{"formula": "aqueous Si-Ge scission with F⁻ as the etching species (Si(GeH3)(OH)2-GeH3 cluster for SiGe)", "case": "associative pathway, 3 additional explicit waters, etchant concentration 1 mol/L", "xc": "r2SCAN-D4/SMD//B3LYP-D4", "remark": "this method missed its lab check", "Gibbs free energy of the reactant complex relative to the separated reactants at 25 °C [kJ mol⁻¹]": 6.4, "free energy of the Si–F bond-forming transition state TS1 relative to the isolated reactants at 25 °C [kJ mol⁻¹]": 40.8, "ΔG(INT1, adduct) at 25 °C relative to separated reactants [kJ mol⁻¹]": 17.5, "ΔG‡(TS2) with respect to the separated reactants for Si–Ge bond scission at 25 °C [kJ mol⁻¹]": 19.2, "free energy of intermediate 2, with the bond cleaved and a new group on the centre, relative to the isolated reactants at 25 °C [kJ mol⁻¹]": -1.5, "Gibbs energy ΔG of transition state 3 (hydrogen transfer step) with respect to infinitely separated reactants at 25 °C [kJ mol⁻¹]": -3.9}
{"formula": "Ge–Si bond-breaking step in the wet etching of SiGe (modeled by the Ge(SiH3)(OH)2-SiH3 cluster) by aqueous HF with HCl", "case": "microsolvated by 3 additional H2O, c(preassociated etchant) = 1 mol/L, associative path", "xc": "r2SCAN-D4/SMD//B3LYP-D4", "remark": "this method missed its lab check", "Gibbs free energy of the reactant complex relative to the separated reactants at 25 °C [kJ mol⁻¹]": 3.7, "ΔG_TS1 referenced to the separate reactants (Ge–F bond making and H transfer, T = 25 °C) [kJ mol⁻¹]": 27.4, "Gibbs energy of the addition intermediate at 25 °C measured from the isolated reactants [kJ mol⁻¹]": 2.0, "relative Gibbs energy of TS2 (Ge-Si cleavage and H transfer, 25 °C, separated reactants = 0) [kJ mol⁻¹]": 135.2, "G(product complex) − G(separated reactants) at 25 °C [kJ mol⁻¹]": -21.5}
{"formula": "aq. H2SO5 oxidation of GeH2(SiH3)-SiH3 (Ge-Si bond, SiGe cluster model)", "case": "1 mol dm⁻³ preassociated etchant, 3 further water molecules treated explicitly, oxidation in one elementary step", "xc": "ωB97M-V/C-PCM//B3LYP-D4", "remark": "this method missed its lab check", "Gibbs free energy of the reactant complex relative to the separated reactants at 25 °C [kJ mol⁻¹]": 39.2, "Gibbs energy of the transition state relative to the separated reactants (Ge-O forms, Si-O forms, Ge-Si breaks, O-O breaks and 2 H transfers, 25 °C) [kJ/mol]": 142.1, "G(product complex) − G(separated reactants) at 25 °C [kJ mol⁻¹]": -416.0}
{"formula": "H3PO4 attack on Ge(GeH3)3–OH (molecular model of germanium) in water with cleavage of the Ge–O bond", "case": "associative pathway, 3 additional explicit waters, etchant concentration 1 mol/L", "xc": "ωB97M-V/C-PCM//B3LYP-D4", "remark": "this method missed its lab check", "Gibbs free energy of the reactant complex relative to the separated reactants at 25 °C [kJ mol⁻¹]": 24.1, "Gibbs energy of the addition intermediate at 25 °C measured from the isolated reactants [kJ mol⁻¹]": 19.0, "ΔG‡(TS2) with respect to the separated reactants for Ge–O bond scission at 25 °C [kJ mol⁻¹]": 43.3, "G(product complex) − G(separated reactants) at 25 °C [kJ mol⁻¹]": -0.9}
{"formula": "OH⁻-mediated Si–N bond scission in aqueous solution at a SiH-NH vertex of the Si4(NH)6 cage (silicon nitride cluster model, H on the other vertices)", "case": "associative pathway, 3 additional explicit waters, etchant concentration 1 mol/L", "xc": "PBE0-D3(BJ)/SMD//B3LYP-D4", "remark": "this method missed its lab check", "Gibbs free energy of the reactant complex relative to the separated reactants at 25 °C [kJ mol⁻¹]": 21.3, "free energy of the Si–O bond-forming transition state TS1 relative to the isolated reactants at 25 °C [kJ mol⁻¹]": 46.8, "Gibbs energy of the addition intermediate at 25 °C measured from the isolated reactants [kJ mol⁻¹]": 17.6, "relative Gibbs energy of TS2 (Si-N cleavage and H transfer, 25 °C, separated reactants = 0) [kJ mol⁻¹]": 25.6, "G(product complex) − G(separated reactants) at 25 °C [kJ mol⁻¹]": -94.1}
{"formula": "aqueous cleavage of the Hf-O bond of HfF3-OSi(OH)3 (a cluster model of a silicate of Hf) by acid hydrolysis with H3O⁺", "case": "1 M etchant, +3 explicit H2O, hydrolytic cleavage", "xc": "ωB97M-V/SMD//B3LYP-D4", "remark": "this method missed its lab check; includes the metal's uptake of water; the metal may hold too few waters; forms with a further bridge, which can be much lower, were left out", "Gibbs free energy of the reactant complex relative to the separated reactants at 25 °C [kJ mol⁻¹]": -58.2, "transition-state Gibbs energy with respect to the separated reactants (Hf–O scission, 25 °C) [kJ mol⁻¹]": -30.0, "G(product complex) − G(separated reactants) at 25 °C [kJ mol⁻¹]": -61.9}
{"formula": "Si–O bond cleavage in Si(OSiH3)2Cl-OSiH3 (a cluster model of SiO2) by HF in aqueous solution", "case": "associative pathway, 3 additional explicit waters, etchant concentration 1 mol/L", "xc": "r2SCAN-D4/SMD//B3LYP-D4", "remark": "this method missed its lab check", "Gibbs free energy of the reactant complex relative to the separated reactants at 25 °C [kJ mol⁻¹]": 31.5, "relative Gibbs free energy of TS1 (Si-F bond forming and 2 H transfers, 25 °C, separated reactants set to zero) [kJ mol⁻¹]": 49.4, "ΔG(INT1, adduct) at 25 °C relative to separated reactants [kJ mol⁻¹]": 27.3, "ΔG‡(TS2, H transfer) measured from the separated reactants at 25 °C [kJ mol⁻¹]": 41.1, "relative Gibbs energy of TS3 (Si-O scission, 25 °C, separated reactants = 0) [kJ mol⁻¹]": 53.7, "G(product complex) − G(separated reactants) at 25 °C [kJ mol⁻¹]": 37.5}
{"formula": "the aqueous oxidation of the Si-Si bond of Si(GeH3)2(OH)-SiH3 (a cluster model of SiGe) by peracetic acid", "case": "3 further explicit waters, etchant at 1 mol/L, multistep oxidation", "xc": "r2SCAN-D4/SMD//B3LYP-D4", "remark": "this method missed its lab check", "Gibbs free energy of the reactant complex relative to the separated reactants at 25 °C [kJ mol⁻¹]": 16.5, "relative Gibbs free energy of TS1 (Si-O bond forming and 2 H transfers, 25 °C, separated reactants set to zero) [kJ mol⁻¹]": 65.5, "Gibbs energy of the addition intermediate at 25 °C measured from the isolated reactants [kJ mol⁻¹]": 61.3, "free energy of the second transition state (formation of the Si-O bond with cleavage of the Si-Si and O-O bonds) with respect to the isolated reactants at 25 °C [kJ mol⁻¹]": 55.2, "G(product complex) − G(separated reactants) at 25 °C [kJ mol⁻¹]": -490.0}
{"formula": "aqueous cleavage of the Si-F bond of Si(OSiH3)3-F (a cluster model of fluorinated SiO2) by OH⁻", "case": "associative pathway, 3 additional explicit waters, etchant concentration 1 mol/L", "xc": "ωB97M-V/C-PCM//B3LYP-D4", "remark": "this method missed its lab check", "Gibbs free energy of the reactant complex relative to the separated reactants at 25 °C [kJ mol⁻¹]": 36.2, "Gibbs energy of the addition intermediate at 25 °C measured from the isolated reactants [kJ mol⁻¹]": -28.7, "ΔG‡(TS2) with respect to the separated reactants for Si–F bond scission at 25 °C [kJ mol⁻¹]": -15.6, "G(product complex) − G(separated reactants) at 25 °C [kJ mol⁻¹]": -30.4}
{"formula": "aqueous cleavage of the Si-O bond of Si(OH)-O at a bridgehead of the cage Si(OSiH2O)3SiH (a cluster model of SiO2) by HF2⁻", "case": "associative pathway, 3 additional explicit waters, etchant concentration 1 mol/L", "xc": "LC-ωPBE-D3(BJ)/SMD//B3LYP-D4", "remark": "this method missed its lab check", "Gibbs free energy of the reactant complex relative to the separated reactants at 25 °C [kJ mol⁻¹]": 22.0, "free energy of the Si–F bond-forming transition state TS1 relative to the isolated reactants at 25 °C [kJ mol⁻¹]": 52.4, "Gibbs energy of the addition intermediate at 25 °C measured from the isolated reactants [kJ mol⁻¹]": 36.7, "relative Gibbs energy of TS2 (Si-O cleavage and H transfer, 25 °C, separated reactants = 0) [kJ mol⁻¹]": 43.6, "G(product complex) − G(separated reactants) at 25 °C [kJ mol⁻¹]": 12.4}
{"formula": "Al–N bond cleavage in Al(OH)2(H2O)-NHAl(OH)2(H2O) (a cluster model of AlN) by HCl in aqueous solution", "case": "pathway with the new ligand coordinating to the metal first, 3 additional explicit waters, preformed etchant complex at 1 mol/L", "xc": "LC-ωPBE-D3(BJ)/SMD//B3LYP-D4", "remark": "this method missed its lab check; includes the metal's uptake of water; the metal may hold too few waters; forms with a further bridge, which can be much lower, were left out", "Gibbs free energy of the reactant complex relative to the separated reactants at 25 °C [kJ mol⁻¹]": -33.3, "free energy of the Al–Cl bond-forming transition state TS1 relative to the isolated reactants at 25 °C [kJ mol⁻¹]": -7.0, "G_rel of the intermediate after coordination of a new non-water ligand to the metal and before bond cleavage (25 °C, reference: separated reactants) [kJ mol⁻¹]": -19.3, "ΔG‡(TS2) with respect to the separated reactants for Al–N bond scission at 25 °C [kJ mol⁻¹]": 21.5, "G(product complex) − G(separated reactants) at 25 °C [kJ mol⁻¹]": -62.1}
{"formula": "Si-N bond-breaking reaction in wet etching of silicon nitride by aqueous F⁻ (cluster model SiF3-N(SiH3)2)", "case": "associative pathway, 3 additional explicit waters, etchant concentration 1 mol/L", "xc": "PBE0-D3(BJ)/SMD//B3LYP-D4", "remark": "this method missed its lab check", "Gibbs free energy of the reactant complex relative to the separated reactants at 25 °C [kJ mol⁻¹]": 38.8, "ΔG(INT1, adduct) at 25 °C relative to separated reactants [kJ mol⁻¹]": -22.8, "Gibbs free energy of TS2 (Si–O bond formation) relative to the separated reactants at 25 °C [kJ mol⁻¹]": 2.3, "Gibbs free energy change from the separated reactants to the second intermediate, an adduct, at 25 °C [kJ mol⁻¹]": -5.0, "TS3 Gibbs energy vs. free reactants (3 H transfers, 25 °C) [kJ mol⁻¹]": 32.2, "Gibbs free energy of the third intermediate (adduct) relative to the separated reactants at 25 °C [kJ mol⁻¹]": -20.6}
{"formula": "cleavage of the Si–Ge bond by aqueous NH2O⁻ in the SiH2(GeH3)-GeH3 cluster model of SiGe", "case": "associative pathway, 3 additional explicit waters, etchant concentration 1 mol/L", "xc": "LC-ωPBE-D3(BJ)/SMD//B3LYP-D4", "remark": "this method missed its lab check", "Gibbs free energy of the reactant complex relative to the separated reactants at 25 °C [kJ mol⁻¹]": 26.3, "ΔG(INT1, adduct) at 25 °C relative to separated reactants [kJ mol⁻¹]": 16.8, "ΔG‡(TS2) with respect to the separated reactants for Si–Ge bond scission at 25 °C [kJ mol⁻¹]": 76.4, "free energy of intermediate 2, with the bond cleaved and a new group on the centre, relative to the isolated reactants at 25 °C [kJ mol⁻¹]": 33.0, "ΔG‡ of TS3 for Si–O formation with H transfer at 25 °C, measured from the separated reactants [kJ mol⁻¹]": 48.0, "G(product complex) − G(separated reactants) at 25 °C [kJ mol⁻¹]": -44.8}
{"formula": "aqueous cleavage of the Si-N bond of SiH-NH at a corner of the cage Si4(NH)6, whose other corners bear H (a cluster model of silicon nitride) by acid hydrolysis with H3O⁺", "case": "associative pathway, 3 additional explicit waters, etchant concentration 1 mol/L", "xc": "ωB97M-V/SMD//B3LYP-D4", "remark": "this method missed its lab check", "Gibbs free energy of the reactant complex relative to the separated reactants at 25 °C [kJ mol⁻¹]": -8.1, "ΔG(INT1, adduct) at 25 °C relative to separated reactants [kJ mol⁻¹]": -22.4, "relative Gibbs energy of TS2 (Si-N cleavage and H transfer, 25 °C, separated reactants = 0) [kJ mol⁻¹]": -24.3, "G(product complex) − G(separated reactants) at 25 °C [kJ mol⁻¹]": -116.3}
{"formula": "aqueous oxidation of the Si-Si bond of Si(SiH3)(NH2)(OH)-SiH3 (a cluster model of silicon with nitrogen) by HO2⁻", "case": "with 3 extra water molecules treated explicitly, 1 mol L⁻¹ etchant, oxidation via a multistep mechanism", "xc": "r2SCAN-D4/SMD//B3LYP-D4", "remark": "this method missed its lab check", "Gibbs free energy of the reactant complex relative to the separated reactants at 25 °C [kJ mol⁻¹]": -14.2, "free energy of the Si–O bond-forming transition state TS1 relative to the isolated reactants at 25 °C [kJ mol⁻¹]": 18.2, "Gibbs energy of the addition intermediate at 25 °C measured from the isolated reactants [kJ mol⁻¹]": -4.2, "ΔG(TS2) vs. separated reactants (Si–O formation, Si–Si and O–O scission, H transfer, 25 °C) [kJ mol⁻¹]": -12.0, "G(product complex) − G(separated reactants) at 25 °C [kJ mol⁻¹]": -543.6}
{"formula": "HF-induced Hf–N bond rupture in the oxidized hafnium nitride surface model Hf(OH)3-NHHf(OH)3 under aqueous conditions", "case": "extra explicit waters: 3, etchant: 1 M, path: new group binds to the metal first", "xc": "ωB97M-V/C-PCM//B3LYP-D4", "remark": "this method missed its lab check; includes the metal's uptake of water; the metal may hold too few waters; forms with a further bridge, which can be much lower, were left out", "Gibbs free energy of the reactant complex relative to the separated reactants at 25 °C [kJ mol⁻¹]": -177.8, "free energy of the Hf–F bond-forming transition state TS1 relative to the isolated reactants at 25 °C [kJ mol⁻¹]": -166.0, "G_rel of the intermediate after coordination of a new non-water ligand to the metal and before bond cleavage (25 °C, reference: separated reactants) [kJ mol⁻¹]": -217.6, "G(product complex) − G(separated reactants) at 25 °C [kJ mol⁻¹]": -285.9}
{"formula": "splitting of the silicon model compound Si(SiH3)2(OH)-SiH3 at the Si-Si bond by HF in water", "case": "associative pathway, 6 additional explicit waters, etchant concentration 1 mol/L", "xc": "ωB97M-V/SMD//B3LYP-D4", "remark": "this method missed its lab check", "Gibbs free energy of the reactant complex relative to the separated reactants at 25 °C [kJ mol⁻¹]": 23.8, "free energy of the Si–F bond-forming transition state TS1 relative to the isolated reactants at 25 °C [kJ mol⁻¹]": 58.9, "ΔG(INT1, adduct) at 25 °C relative to separated reactants [kJ mol⁻¹]": 51.5, "free energy of the second transition state (Si–Si bond breaking) with respect to the isolated reactants at 25 °C [kJ mol⁻¹]": 93.4, "free energy of intermediate 2, with the bond cleaved and a new group on the centre, relative to the isolated reactants at 25 °C [kJ mol⁻¹]": 82.3, "G(product complex) − G(separated reactants) at 25 °C [kJ mol⁻¹]": -81.7}
{"formula": "reaction in water in which HO2⁻ retains its O–O bond while cleaving the Zr–O bond of a Zr(OH)3-OZr(OH)3 cluster used to model ZrO2", "case": "extra explicit waters: 3, etchant: 1 M, path: new group binds to the metal first", "xc": "PBE0-D3(BJ)/SMD//B3LYP-D4", "remark": "this method missed its lab check; includes the metal's uptake of water; the metal may hold too few waters; forms with a further bridge, which can be much lower, were left out", "Gibbs free energy of the reactant complex relative to the separated reactants at 25 °C [kJ mol⁻¹]": -56.8, "relative free energy ΔG of IM1 at 25 °C (bond still intact, new ligand other than water at the metal centre, separated reactants taken as zero) [kJ mol⁻¹]": -65.2, "ΔG‡(TS2, H transfer) measured from the separated reactants at 25 °C [kJ mol⁻¹]": -63.3, "G(INT2) − G(separated reactants) at 25 °C (bond intact, new non-aqua ligand on the metal) [kJ mol⁻¹]": -73.5, "ΔG‡ of TS3 for Zr–O formation with H transfer at 25 °C, measured from the separated reactants [kJ mol⁻¹]": -56.5, "Gibbs free energy at 25 °C of the 3rd intermediate (bond uncleaved, newly coordinated non-aqua ligand on the metal) minus that of the isolated reactants [kJ mol⁻¹]": -90.7}
{"formula": "Si-Cl bond scission (SiO2 with Cl residue, cluster model: Si(OSiH3)2(OH)-Cl, etchant: OH⁻, solvent: water)", "case": "with 3 extra water molecules treated explicitly, 1 mol L⁻¹ etchant, direct pathway involving no adduct", "xc": "ωB97M-V/SMD//B3LYP-D4", "remark": "this method missed its lab check", "Gibbs free energy of the reactant complex relative to the separated reactants at 25 °C [kJ mol⁻¹]": -31.2, "free-energy barrier from the separated reactants at 25 °C for forming Si–O and breaking Si–Cl with 3 H transfers [kJ mol⁻¹]": 14.8, "G(product complex) − G(separated reactants) at 25 °C [kJ mol⁻¹]": -115.9}
{"formula": "aqueous oxidation of the Si-Si bond of SiF-Si under the dimer of a nine-atom cage cut from Si(100) and capped with H (a cluster model of silicon) by HO2⁻", "case": "with 3 extra water molecules treated explicitly, 1 mol L⁻¹ etchant, oxidation via a multistep mechanism", "xc": "ωB97M-V/C-PCM//B3LYP-D4", "remark": "this method missed its lab check", "Gibbs free energy of the reactant complex relative to the separated reactants at 25 °C [kJ mol⁻¹]": 27.8, "free energy of the Si–O bond-forming transition state TS1 relative to the isolated reactants at 25 °C [kJ mol⁻¹]": 24.7, "Gibbs energy of the addition intermediate at 25 °C measured from the isolated reactants [kJ mol⁻¹]": -24.1, "free energy of the second transition state (formation of the Si-O bond with cleavage of the Si-Si and O-O bonds) with respect to the isolated reactants at 25 °C [kJ mol⁻¹]": -11.7, "G(product complex) − G(separated reactants) at 25 °C [kJ mol⁻¹]": -534.8}
{"formula": "hydrolysis of the Si–H bond of the silicon cluster model SiH(SiH3)2-H in water", "case": "+2 explicit H2O, pure H2O, direct, no adduct", "xc": "ωB97M-V/SMD//B3LYP-D4", "remark": "this method missed its lab check", "Gibbs free energy of the reactant complex relative to the separated reactants at 25 °C [kJ mol⁻¹]": 25.9, "free energy change at 25 °C from the separate reactants to the transition state for Si-O bond making, Si-H bond breaking and 3 H transfers [kJ mol⁻¹]": 145.8, "G(product complex) − G(separated reactants) at 25 °C [kJ mol⁻¹]": -26.4}
{"formula": "cleavage of the Nb–O bond by aqueous OH⁻ in the NbO(OH)2-ONbO(OH)2 cluster model of Nb2O5", "case": "1 M etchant, +3 explicit H2O, hydrolytic cleavage", "xc": "ωB97M-V/C-PCM//B3LYP-D4", "remark": "this method missed its lab check; includes the metal's uptake of water; the metal may hold too few waters; forms with a further bridge, which can be much lower, were left out", "Gibbs free energy of the reactant complex relative to the separated reactants at 25 °C [kJ mol⁻¹]": -120.1, "transition-state Gibbs energy with respect to the separated reactants (Nb–O scission, 25 °C) [kJ mol⁻¹]": -49.3, "G(product complex) − G(separated reactants) at 25 °C [kJ mol⁻¹]": -43.8}
{"formula": "HF2⁻-induced splitting of the Si–N bond of the water-solvated silicon nitride cluster Si(OH)3-NHSiH3", "case": "associative pathway, 3 additional explicit waters, etchant concentration 1 mol/L", "xc": "PBE0-D3(BJ)/SMD//B3LYP-D4", "remark": "this method missed its lab check", "Gibbs free energy of the reactant complex relative to the separated reactants at 25 °C [kJ mol⁻¹]": 6.8, "ΔG_TS1 referenced to the separate reactants (Si–F bond making and H transfer, T = 25 °C) [kJ mol⁻¹]": 49.2, "ΔG(INT1, adduct) at 25 °C relative to separated reactants [kJ mol⁻¹]": 32.4, "ΔG(TS2, 2 H transfers) vs. separated reactants at 25 °C [kJ mol⁻¹]": 54.3, "Gibbs free energy change from the separated reactants to the second intermediate, an adduct, at 25 °C [kJ mol⁻¹]": 2.5, "relative Gibbs energy of TS3 (Si-N scission, 25 °C, separated reactants = 0) [kJ mol⁻¹]": 12.3}
{"formula": "cleavage of the Si–N bond of Si(NH2)2-NH in cyclic Si(NH2)2NH(SiH2NH), a cluster model for silicon nitride, by aqueous OH⁻", "case": "associative pathway, 3 additional explicit waters, etchant concentration 1 mol/L", "xc": "ωB97M-V/SMD//B3LYP-D4", "remark": "this method missed its lab check", "Gibbs free energy of the reactant complex relative to the separated reactants at 25 °C [kJ mol⁻¹]": 31.6, "ΔG_TS1 referenced to the separate reactants (Si–O bond making and H transfer, T = 25 °C) [kJ mol⁻¹]": 55.1, "Gibbs energy of the addition intermediate at 25 °C measured from the isolated reactants [kJ mol⁻¹]": 10.0, "relative Gibbs energy of TS2 (Si-N cleavage and H transfer, 25 °C, separated reactants = 0) [kJ mol⁻¹]": 15.7, "G(product complex) − G(separated reactants) at 25 °C [kJ mol⁻¹]": -85.6}